## ScGe₂ [No. 63], uniaxial [001] strain of +3.6%
r²SCAN results
remark: without LO-TO splitting
highest Γ-point phonon frequency: 260 1/cm

## MgAg₂SnS₄ [No. 111], under biaxial strain of -1% in the (001) plane
DSH results
calculated smallest direct gap: 2.254 eV

## Ag₂PtF₆ [No. 148]
WC results
V/N: 14.4 Å^3/atom

## Cu₂AlSi [No. 225]
SevenNet-l3i5 (machine-learned potential) results
remark: without LO-TO splitting
highest Γ-point phonon frequency: 269 1/cm